dissociation of adsorbed HCOOH into adsorbed HCO and OH on Mo(110) with 2.3 ethylcyclopentadienyl (EtCp) per nm² already adsorbed, cell cross-section 1.75 nm^2; RPBE//rev-vdW-DF2; transition-state energy relative to the adsorbed reactant: 1.00 eV; activation energy of the reverse reaction from the separately adsorbed products: 1.77 eV
the reaction RhH(PF3)4* → RhH(PF3)3* + PF3* on Rh(111) precovered with 1.9 PF3 per nm², 1.57 nm² cell; rev-vdW-DF2 (remark: this method missed its lab check on clean surfaces' barriers); transition-state energy relative to the adsorbed reactant: 0.04 eV; transition-state energy relative to the gas-phase reactant: -1.86 eV
the reaction Ir(CH2CHCH2)3* → Ir(CH2CHCH2)2* + CH2CHCH2* on Ir(111) precovered with 3.1 CH2CHCH2 per nm², 1.61 nm² cell; RPBE//rev-vdW-DF2 (remark: the reactant is unbound in this method, so this means little); transition-state energy relative to the adsorbed reactant: 0.38 eV
Ru(acac)2(CO)2* ⟶ Ru(acac)2(CO)* + CO* over Ru(0001) at a precoverage of 13.2 Al nm⁻², 1.59 nm² cell, acac: acetylacetonate; optB88-vdW//rev-vdW-DF2 (remark: the same calculation in rev-vdW-DF2 missed its lab check on clean surfaces' barriers; the surface itself rearranges; the barrier may be far too high, as the path may not begin at the reactant's lowest pose; the search may have missed a lower arrangement of the layer); transition-state energy relative to the adsorbed reactant: 1.50 eV
CHNH* → CH* + NH* on Al/Ru-terminated RuAl(110); r²SCAN+rVV10//rev-vdW-DF2 (remark: the same calculation in rev-vdW-DF2 missed its lab check; the slab's lower magnetic state isn't used); transition-state energy relative to the adsorbed reactant: 0.81 eV